DFT results

Task: estimate the RPBE//r²SCAN+rVV10 result for the etch step (*Si)SiF3 + HCl(g) → *SiH + SiClF3(g) (HCl breaking the last Si-Si back bond; once the site has reacted with 2 F2) on F-terminated Si(111) (one F per surface Si atom) (lateral cell size: 1.15 nm²) (remark: not checked against measurements; an adsorbed atom starts beneath the surface).
Answer: energy of adsorption before reaction (negative = favourable) 0.30 eV and overall reaction energy at the best site identified (reactants and products both separated) -1.93 eV

Q: What does HSE06-D3(BJ)//r²SCAN+rVV10 with a CCSD(T) cluster correction give for the etch step (*O)SiF3 + HCl(g) → *OH + SiClF3(g) (HCl breaking the last Si-O back bond; once the site has reacted with 1 HF) on α-quartz SiO2(0001) at a coverage of 9.7 F nm⁻² (lateral cell size: 1.44 nm²) (remark: not checked against measurements)?
A: The energy of adsorption before reaction (negative = favourable) is -0.20 eV, the energy of the separated products relative to the separated reactants is 0.48 eV, the reaction energy from separated reactants to adsorbed products is 0.07 eV and the desorption energy of the gas-phase product is 0.42 eV.